| Formula | Space group | System | Theory | Lattice component of thermal conductivity (κl) [W/(m K)] | Lattice thermal conductivity without isotope scattering [W/(m K)] | Lattice thermal conductivity including grain-boundary scattering (100 nm grains) [W/(m K)] | Lattice component of thermal diffusivity [mm²/s] | Isochoric volumetric heat capacity [MJ/(m³ K)] | Heat-capacity-weighted mean anharmonic linewidth relative to frequency (%) |
|---|---|---|---|---|---|---|---|---|---|
| PdSe | P4_2/m | for T = 300 K | DFT (r2SCAN) | 9.4 | 9.7 | 4.6 | 4.8 | 1.95 | 0.63 |